Computed values

* NaLuCl4 [Pbcn], (001) surface: r2SCAN CO adsorption energy with the functional used in this calculation -0.55 eV
* tetragonal Co$_2$Mg$_3$F$_{12}$ [P-42$_1$m], (001)-oriented surface: r2SCAN CO adsorption energy with the functional used in this calculation -0.24 eV, CO bond length after adsorption 1.122 angstrom
* orthorhombic ScSbSe$_3$ [Fddd], (001)-oriented surface, slab: large: r²SCAN+rVV10 CO adsorption energy with the functional used in this calculation -0.24 eV
* cubic CdF$_2$, (210)-oriented surface: r2SCAN CO adsorption energy with the functional used in this calculation -0.46 eV
* orthorhombic RhAlF$_6$ [Imma], (110)-oriented surface: r2SCAN CO adsorption energy with the functional used in this calculation -2.60 eV, CO bond length after adsorption 1.132 angstrom
* cubic ZrMgF$_6$, (100)-oriented surface: r2SCAN CO adsorption energy with the functional used in this calculation -0.33 eV
* trigonal LuF$_3$ [P-3c1], (0001)-oriented surface: r2SCAN CO adsorption energy with the functional used in this calculation -0.34 eV
* orthorhombic VCrMgO$_4$ [Imma], (110)-oriented surface: r2SCAN CO adsorption energy with the functional used in this calculation -0.90 eV
* tetragonal RhMg$_4$LiF$_{12}$ [I4$_1$md], (100)-oriented surface: r2SCAN CO adsorption energy with the functional used in this calculation -2.41 eV, CO bond length after adsorption 1.127 angstrom
* AcP [Fm-3m], (100) surface, slab: large: r²SCAN+rVV10 CO adsorption energy with the functional used in this calculation -0.52 eV
* tetragonal HfGe$_7$Se$_{16}$ [P-4], (111)-oriented surface, slab: large: r²SCAN+rVV10 CO adsorption energy with the functional used in this calculation -0.86 eV
* orthorhombic Zr$_3$Sr$_5$F$_{22}$ [P2$_1$2$_1$2], (001)-oriented surface: r2SCAN CO adsorption energy with the functional used in this calculation -0.24 eV